Y₂In₂AlN₅ in R3̄m by PBEsol -> static dielectric constant 37.2
β-Y2NCl3 in C2/m by r2SCAN -> static dielectric constant 8.2
zinc blende AlP in F4̄3m, +2.4% uniaxial strain parallel to [111] by PBEsol -> static dielectric constant 10.6; vs measured: unstrained AlP (zincblende, F-43m): static permittivity 9.8
Ba₂ScLiO₄ in P4/mmm by r2SCAN -> static dielectric constant 22.0
Fr2NbOF5 in I4mm, -4.5% uniaxial strain along [100] by PBEsol -> static dielectric constant 7.5
K₂InTlI₆ in R3 by PBEsol -> static dielectric constant 11.2
NaHF₂ in Pnnm by PBEsol -> static dielectric constant 4.9
B₃AlN₄ in Cm by PBEsol -> static dielectric constant 8.9
BaCaGa4O8 in Imm2, at 20 GPa by r2SCAN -> static dielectric constant 8.8
Ga₂Te₅ in I4/m, shear strain of +3.6% between the [001] and [110] directions by PBEsol (remark: doubtful) -> static dielectric constant 25.4
K₃La₂YTe₆ in C2/m by PBEsol -> static dielectric constant 13.2
SrTiSi₂O₇ in Cmcm, +1.5% strain along the [001] axis, no transverse cell relaxation by r2SCAN -> static dielectric constant 9.9